Q: What does OFR2 give for LaAlO (space group P4/nmm) (+1% biaxial strain in the (001) plane)?
A: The V/N is 22 Å3/atom.

Q: What does r²SCAN+rVV10 give for ReTe2 (space group P6_3/mmc)?
A: The V/N is 26 Å3/atom.

Task: estimate the r2SCAN meta-GGA result for Ta3PdNi2 (space group P4/mmm).
Answer: V/N 15 Å3/atom

Task: estimate the r2SCAN meta-GGA result for Zr6CrAs2 (space group P-62m) (at 10 GPa).
Answer: V/N 18 Å3/atom